Computed values

At the harmonic transition-state theory on rev-vdW-DF2 level, Al(C2H5)2* + ZrBr4* → Al(C2H5)2Br* + ZrBr3* on the Al-terminated (110) surface of D0₂₃ ZrAl3 (remark: this method missed its lab check on barriers; a reactant or product has no intact minimum) shows a log10(k_rev/s⁻¹) at 300 °C, per site at unit coverages of 10.9.
At the harmonic transition-state theory on RPBE//rev-vdW-DF2 level, the decomposition Si2H6* → SiH3SiH2* + H* over MnP-structured RhSi (011), Si termination, axes b < a < c (remark: an adsorbate has partly split; further bonds break past the saddle) shows a log10(k_rev/s⁻¹) at 300 °C, per site at unit coverages of 4.0.
According to harmonic transition-state theory on RPBE//rev-vdW-DF2, the reaction Ru(C6H6)* → Ru(cyclo[CCHCHCHCHCH])* + H* on Ru(0001) (remark: an adsorbate's ring lies on the surface, and has nearly left its metal) has a log10(k_rev/s⁻¹) at 300 °C, per site at unit coverages of 6.2.
At the harmonic transition-state theory on optB88-vdW//rev-vdW-DF2 level, the reaction W(C6H6)2* → W(cyclo[CCHCHCHCHCH])(C6H6)* + H* on W(110) (remark: the same calculation in rev-vdW-DF2 missed its lab check on barriers; an adsorbate's ring lies on the surface, and has nearly left its metal) shows a log10(k_rev/s⁻¹) at 300 °C, per site at unit coverages of -31.4.
According to harmonic transition-state theory on RPBE//rev-vdW-DF2, the elementary step NiCl2* → NiCl* + Cl* over Al/Ni-terminated NiAl(110) with 12.8 Al adatoms per nm² (0.94 nm² cell) (remark: the surface itself rearranges) has a log10(k_rev/s⁻¹) at 300 °C, per site at unit coverages of 5.8.
According to harmonic transition-state theory on RPBE//rev-vdW-DF2, SiH3Cl* → SiH2Cl* + H* on Co/Si-terminated CoSi(100) with 4.3 preadsorbed PF3 per nm² (1.17 nm² cell) has a log10(k_rev/s⁻¹) at 300 °C, per site at unit coverages of 12.1 and a decadic logarithm of the reactive sticking coefficient at 300 °C in the absence of blocking by the layer of -5.5.
At the harmonic transition-state theory on RPBE//rev-vdW-DF2 level, the elementary step AlH(CH3)2* → AlH(CH3)* + CH3* on IrAl(110) (Al/Ir termination) precovered with 2.9 CH2CHCH2 per nm² (1.02 nm² cell) (remark: a bond is so stretched that an adsorbate may be little more than its pieces; the barrier may be far too high, as the path may not begin at the reactant's lowest pose) shows a log10(k_rev/s⁻¹) at 300 °C, per site at unit coverages of -2.4.
According to harmonic transition-state theory on optB88-vdW//rev-vdW-DF2, Mo(CO)5* → Mo(CO)4* + CO* on the Mo/N-terminated β-Mo2N(001) surface (remark: the same calculation in rev-vdW-DF2 missed its lab check on barriers; a bond is so stretched that an adsorbate may be little more than its pieces; a ligand is bound by another atom than usual; only an estimate, as no saddle converged) has a log10(k_rev/s⁻¹) at 300 °C, per site at unit coverages of 11.9.
According to harmonic transition-state theory on optB88-vdW//rev-vdW-DF2, the reaction NH* → H* + N* on Al/Co-terminated CoAl(110) precovered with 14.3 Al per nm² (0.91 nm² cell) (remark: the same calculation in rev-vdW-DF2 missed its lab check on clean surfaces' barriers; the surface itself rearranges) has a log10(k_rev/s⁻¹) at 300 °C, per site at unit coverages of -3.7.
According to harmonic transition-state theory on r2SCAN+rVV10//rev-vdW-DF2, the reaction SiH2I2* → SiHI2* + H* on Si-terminated C54-TiSi2(111) precovered with 3.7 N(CH3)2 per nm² (1.36 nm² cell) (remark: the same calculation in rev-vdW-DF2 missed its lab check on clean surfaces' barriers; the layer rearranges into a higher form than its reference, and a lower one may exist) has a log10(k_rev/s⁻¹) at 300 °C, per site at unit coverages of 0.5.
According to harmonic transition-state theory on rev-vdW-DF2, the reaction BH3* + F* → BH2* + HF* on Ir(211) precovered with 12.8 F per nm² (1.09 nm² cell) (remark: this method missed its lab check on clean surfaces' barriers; a bond is so stretched that an adsorbate may be little more than its pieces; the layer rearranges into a higher form than its reference, and a lower one may exist; an adsorbed state may be short-lived) has a log10(k_rev/s⁻¹) at 300 °C, per site at unit coverages of -1.5.
At the harmonic transition-state theory on RPBE//rev-vdW-DF2 level, the Si3H8* → SiH3SiH2SiH2* + H* step on Ni/Si-terminated NiSi(111) carrying 0.6 preadsorbed 1,4-diisopropyl-1,4-diazabutadiene (iPr-dad) ligands per nm² (1.54 nm² cell, iPr-dad: 1,4-diisopropyl-1,4-diazabutadiene) (remark: getting through the layer probably has a higher barrier; no saddle, as the path falls straight to the products) shows a log10(k_rev/s⁻¹) at 300 °C, per site at unit coverages of 3.5 and a decadic logarithm of the reactive sticking coefficient at 300 °C in the absence of blocking by the layer of -9.0.
At the harmonic transition-state theory on optB88-vdW//rev-vdW-DF2 level, the reaction Al(CH3)3* → Al(CH3)2* + CH3* on Al-terminated θ-CuAl2(001) precovered with 2.2 dmap per nm² (1.83 nm² cell, dmap: 1-dimethylamino-2-propoxide) (remark: the same calculation in rev-vdW-DF2 missed its lab check on clean surfaces' barriers; the surface itself rearranges; the layer rearranges into a higher form than its reference, and a lower one may exist; getting through the layer probably has a higher barrier) shows a log10(k_rev/s⁻¹) at 300 °C, per site at unit coverages of 6.2.
At the harmonic transition-state theory on optB88-vdW//rev-vdW-DF2 level, the reaction Ni(iPr-dad)* → Ni* + iPr-dad* on Al-terminated Ni2Al3(10-11) (iPr-dad: 1,4-diisopropyl-1,4-diazabutadiene) (remark: the same calculation in rev-vdW-DF2 missed its lab check on barriers; the surface itself rearranges; the barrier may be far too high, as the top wasn't joined to the reactant; no saddle, as the path falls straight to the products) shows a log10(k_rev/s⁻¹) at 300 °C, per site at unit coverages of 7.6.
According to harmonic transition-state theory on r2SCAN+rVV10//rev-vdW-DF2, the reaction cyclo[C(CH3)(NCH3)N(CH3)SiH]* → cyclo[C(CH3)(NCH3)N(CH3)Si]* + H* on Ni(111) (remark: the same calculation in rev-vdW-DF2 missed its lab check on barriers; a bond is so stretched that an adsorbate may be little more than its pieces; no saddle was found on the path) has a log10(k_rev/s⁻¹) at 300 °C, per site at unit coverages of 9.5.
According to harmonic transition-state theory on RPBE//rev-vdW-DF2, the reaction AlH(CH3)2* → AlH(CH3)* + CH3* on Al/Rh-terminated RhAl(110) precovered with 15.8 Al per nm² (1.01 nm² cell) (remark: the surface itself rearranges; an adsorbed state may be short-lived) has a log10(k_rev/s⁻¹) at 300 °C, per site at unit coverages of 9.6.